Task: estimate the r2SCAN+U result for manganese niobate (MnNb2O6) [Pbcn, No. 60].
Answer: avg. on-site spring constant k of Mn 130 N/m, avg. on-site spring constant k of Nb 515 N/m and avg. on-site spring constant k of O 219 N/m